Simulation summary

Formula  Symmetry  Case  Theory  Remark  Result
(101) surface of α-cristobalite SiO2 at a coverage of 4.9 OCH3 nm⁻²  -  reaction aniline → C6H6N(CH3)* + H* (in which the surface's O-C bond parts, with what it took from the surface in brackets), 1.63 nm² supercell  HSE06-D3(BJ)//r²SCAN+rVV10  not checked against measurements; a product has no bond to the surface, and might desorb  ΔE_r for forming the adsorbed products from the non-interacting reactants -1.08 eV
system of two uncharged Na atoms in free space  -  different orbitals for different spins, lowest state found  scalar-relativistic r²SCAN  spin-contaminated, so the true ground state's may differ  N↑ − N↓ at 0.1 Å separation 2
the reaction AlH2I* → AlHI* + H* on Mo(110)  -  -  r²SCAN+rVV10//rev-vdW-DF2  the same calculation in rev-vdW-DF2 missed its lab check; a bond is so stretched that an adsorbate may be little more than its pieces  intrinsic activation energy of the surface step, from the adsorbed reactant 0.06 eV
decomposition of adsorbed Ti(NH2)(HI)I3 to adsorbed Ti(NH2)I3 and adsorbed HI on N/Ti-terminated TiN(100)  -  -  rev-vdW-DF2  this method puts whole depositions too far uphill; a pose with a barely broken bond is lower  surface reaction energy ΔE, each adsorbate in its own cell -1.24 eV
4H-SiC  -  F-vacancy pair (F_C–V_Si), C at the h site, Si at the k site, total moment 0 μB for q = -1 and 1 μB for q = -2, metastable geometry for q = -2  HSE  -  (-2/-1) CTL above the VBM 2.76 eV; (-2/-1) CTL below the CBM 0.38 eV
isolated I⁰–Re⁰ atom pair  -  lowest electronic state found, relative to the separated-atom limit  scalar-relativistic CCSD(T)  not checked against measurements  interaction potential at an internuclear distance of 0.5 Å 4245.7 eV; interaction potential at an internuclear distance of 0.6 Å 2347.1 eV; interaction potential at an internuclear distance of 0.7 Å 1354.0 eV; interaction potential at an internuclear distance of 0.8 Å 806.0 eV; interaction potential at an internuclear distance of 0.9 Å 501.2 eV; interaction potential at an internuclear distance of 1 Å 321.7 eV
gaseous C2H5Br  -  name: bromoethane  CCSD(T)//ωB97X-D3(BJ)  -  vertical ionisation energy (VIE) 10.30 eV; adiabatic IP 10.22 eV
monoclinic HfO2  P21/c  interstitial Cu, charge 0, spin 1/2, about C1 symmetry  r²SCAN on HSE06 geometries  this charge is never the stable one  net unpaired spin on all copper atoms combined 0.27 electrons; net unpaired spin on all hafnium atoms combined 0.37 electrons; net unpaired spin on all oxygen atoms combined 0.36 electrons
gaseous MoOCl(OtBu)⁻  -  doublet, anion of: (tert-butoxo)chlorooxomolybdenum  ωB97X-D3(BJ)  -  shortest central atom–ligand distance d(Mo–O) 1.678 Å; maximum Mo–O distance (central atom to ligand) 1.938 Å; Mo–Cl distance 2.353 Å; smallest ∠(Cl–Mo–O) 118 deg; max. bond angle Cl-Mo-O 120 deg; θ(O–Mo–O) 122 deg
amorphous InGaZnO4 generated with a cooling rate of 3 K/ps  -  H atom (neighbours Zn at 1.63 Å (which has 3 O), In at 1.83 Å (4 O); nearest O at 2.63 and 2.63 Å) at interstitial H (charge -1; as H on metal; nearest metals Zn at 1.6 Å, In at 1.8 Å, In at 3.4 Å, In at 3.4 Å and Zn at 3.4 Å)  HSE06 on r²SCAN geometries  such values missed their lab check, which had only other elements; a learned potential made the glass; usually not the lowest form at this charge; includes a lasting rearrangement of the glass  ²H QCC (C_Q) 0.080 MHz; EFG asymmetry parameter η 0.31
gas-phase reaction SbH2(nPr) → SbH + C3H8  -  -  r²SCAN-D4//PBE0-D3(BJ)  not checked against measurements; the products need a change of spin  enthalpy of activation at 298 K (one step) 170.3 kJ mol⁻¹
gas-phase ion-pair formation e⁻ + Zr(NMe2)(OH)3 → Zr(NMe2)(OH)2⁺ + OH⁻ + e⁻  -  -  B2GP-PLYP-D3(BJ)//ωB97X-D3(BJ)  not checked against measurements  thermochemical threshold E_th(0 K) 9.45 eV
amorphous multicomponent oxide with In, Ga and Zn cations in a mole ratio of 1:4:1  -  O atom (bonded to 2 Ga and 1 Zn; 2.76 Å from the defect) at an O vacancy holding one H (charge -1; as H on metal; the missing O was bonded to 1 In and 2 Ga; nearest metals Ga at 1.4 Å, In at 1.9 Å, Ga at 2.1 Å, In at 3.4 Å and Ga at 3.5 Å)  r²SCAN  such values missed their lab check; a learned potential made the glass; metals trap two of the electrons, and in HSE06 such forms are almost never as stable as charge +1  electric quadrupole coupling constant C_Q of the O-17 nucleus 6.16 MHz; EFG asymmetry parameter η 0.38
NbAl3(1 1 2) surface  #139  axes: 3.8 × 3.8 × 8.6 Å  RPBE//rev-vdW-DF2  not checked against measurements  WF 4.2 eV
otherwise H-covered Si(001)-2×1 under −1.5% in-plane strain  -  reaction Cl* + H* → HCl(g) (recombinative desorption) with one atom from each of two neighbouring top atoms that aren't dimerised (SiH-Cl and SiH-H), 2.29 nm² surface cell  HSE06-D3(BJ)//r²SCAN+rVV10  not checked against measurements  net reaction energy to the desorbed, separated products 0.89 eV; pre-desorption reaction energy (to adsorbed products) 0.73 eV; desorption energy of the gaseous product 0.17 eV
alpha-Al2O3  R-3c  interstitial Al, in its lowest form at each charge  DD-r²SCAN  not checked against measurements  lowest principal elastic dipole moment at charge +3 and E_F = E_v (positive sign: defect expands the lattice) 5.2 eV; intermediate principal value of the force dipole tensor (elastic dipole, positive for dilation of the crystal) in the +3 charge state, E_F at the valence band top 5.2 eV; largest principal value of the elastic dipole tensor in charge state +3 with the Fermi level at the VBM (positive for lattice expansion) 50.9 eV